triclinic NaAl11N12 (space group P1, triclinic) (middle one of the dopant pairs) was studied in r2SCAN (remark: doubtful: a label or description may not fit the structure that was computed), where its shortest Na–Na distance equals 4.423 angstrom. NaCd7O8 (space group Fmmm) (close pair) was studied in r2SCAN, where its shortest Na–Na distance equals 3.284 angstrom. tetragonal Na2Pb25Se27 (space group I4mm, tetragonal) (middle one of the dopant pairs) was studied in r2SCAN, where its shortest Na–Na distance equals 6.082 angstrom. monoclinic NaSc7C6 (space group P21, monoclinic) (dopants far apart) was studied in PBEsol, where its shortest Na–Na distance equals 4.591 angstrom.